SrAu6Ge2 [P4/mmm] was studied in r²SCAN, where its quadrupole coupling size (Ge) equals 26.4 MHz and its highest NQR line (Ge) equals 4.40 MHz. Sr2Mg4InSn3 [P-4m2] was studied in r²SCAN, where its quadrupole coupling size (In) equals 314 MHz and its highest NQR line (In) equals 52.3 MHz. Sc3NiIn [P6_3/mmc] was studied in r²SCAN, where its quadrupole coupling size (Ni) equals 18.3 MHz, its highest NQR line (Ni) equals 9.17 MHz, its field gradient Vzz (In) equals -11.5 ×10²¹ V/m², its field gradient's asymmetry (In) equals 0.00, its quadrupole coupling size (In) equals 216 MHz and its highest NQR line (In) equals 35.9 MHz. Within r²SCAN+rVV10, BaIn2Bi [Cmcm] is found to have a quadrupole coupling size (Bi) of 683 MHz and a highest NQR line (Bi) of 112 MHz. Sc3Ir2PdSn3 [P-62m] was studied in r²SCAN, where its quadrupole coupling size (Pd) equals 129 MHz, its highest NQR line (Pd) equals 38.8 MHz, its field gradient Vzz (Sn) equals 14.8 ×10²¹ V/m² and its field gradient's asymmetry (Sn) equals 0.73. Zr2TiIr2In3 [Amm2] was studied in r²SCAN, where its quadrupole coupling size (Ti) equals 30.3 MHz and its highest NQR line (Ti) equals 6.38 MHz. RbH2SeI [Pmma] was studied in r²SCAN+rVV10, where its quadrupole coupling size (I) equals 71.7 MHz and its highest NQR line (I) equals 20.3 MHz. CaTaRh2 [P4/mmm] was studied in r²SCAN, where its quadrupole coupling size (Ta) equals 241 MHz, its highest NQR line (Ta) equals 51.6 MHz, its field gradient Vzz (Rh) equals -5.44 ×10²¹ V/m² and its field gradient's asymmetry (Rh) equals 0.00. Ba3Pd2Ga2 [Immm] was studied in r²SCAN, where its quadrupole coupling size (Ga) equals 13.7 MHz and its highest NQR line (Ga) equals 7.28 MHz. Within r²SCAN+rVV10, RbLiLaBr5 [C2/c] is found to have a quadrupole coupling size (Li) of 0.027 MHz, a highest NQR line (Li) of 0.015 MHz, a field gradient Vzz (La) of 4.68 ×10²¹ V/m², a field gradient's asymmetry (La) of 0.64, a quadrupole coupling size (La) of 23.3 MHz and a highest NQR line (La) of 4.77 MHz. Within r²SCAN+rVV10, (H3O)SO3Cl [Pnma] is found to have a quadrupole coupling size (Cl) of 66.9 MHz and a highest NQR line (Cl) of 33.4 MHz. Within r²SCAN+rVV10, Tl2HgSiS4 [I-42m] is found to have a quadrupole coupling size (S) of 14.1 MHz and a highest NQR line (S) of 8.03 MHz. Within r²SCAN, Sc2HfSi2 [P4/mbm] is found to have a quadrupole coupling size (Hf) of 1338 MHz, a highest NQR line (Hf) of 287 MHz, a field gradient Vzz (Si) of 2.18 ×10²¹ V/m² and a field gradient's asymmetry (Si) of 0.98. Within r²SCAN, GaCrRhO6 [P4_2nm] is found to have a quadrupole coupling size (Cr) of 21.1 MHz, a highest NQR line (Cr) of 12.0 MHz, a field gradient Vzz (Rh) of 11.1 ×10²¹ V/m² and a field gradient's asymmetry (Rh) of 0.22. Within r²SCAN, La2MnCuN [P4/mmm] is found to have a quadrupole coupling size (Mn) of 129 MHz, a highest NQR line (Mn) of 38.8 MHz, a field gradient Vzz (Cu) of 1.31 ×10²¹ V/m², a field gradient's asymmetry (Cu) of 0.00, a quadrupole coupling size (Cu) of 6.95 MHz and a highest NQR line (Cu) of 3.48 MHz. Within r²SCAN+rVV10, SrHfS3 [R-3] is found to have a quadrupole coupling size (Hf) of 615 MHz, a highest NQR line (Hf) of 132 MHz, a field gradient Vzz (S) of 0.71 ×10²¹ V/m², a field gradient's asymmetry (S) of 0.51, a quadrupole coupling size (S) of 1.20 MHz and a highest NQR line (S) of 0.625 MHz.